{"formula": "the reaction Ir(MeCp)(cod)* + O* → Ir(cyclo[CCH2CH2CHCHCH2CH2CH])(MeCp)* + OH* on Ir(111) precovered with 5.0 O per nm²", "case": "1.61 nm² cell, cod: 1,5-cyclooctadiene", "xc": "r2SCAN+rVV10//rev-vdW-DF2", "remark": "the same calculation in rev-vdW-DF2 missed its lab check on clean surfaces' barriers", "Ea relative to separately adsorbed reactants [eV]": 1.02}
{"formula": "reaction Rh(EtCp)(cod)* + H* → Rh(cod)* + EtCpH* on Rh(100)", "case": "EtCpH: 1-ethylcyclopentadiene, cod: 1,5-cyclooctadiene", "xc": "rev-vdW-DF2", "remark": "this method missed its lab check; an adsorbed state has a lower form, perhaps behind a barrier; the program warned about an electronic state; only an estimate, as no saddle converged", "Ea relative to separately adsorbed reactants [eV]": 0.92}